Computed values

At the r2SCAN level, the (001) surface of La6Sn3O2 [I4/mmm] shows a work function of 2.8 eV.
According to r2SCAN, the (010) surface of Pd3CuGa [Cmcm] has a work function of 4.8 eV.
According to r2SCAN, the (107) Fe$_3$Co$_4$ surface [I4/mmm, no. 139] has a work function of 4.9 eV.
According to r2SCAN, the (210) V$_7$Ge surface [Pm-3, no. 200] has a work function of 4.0 eV.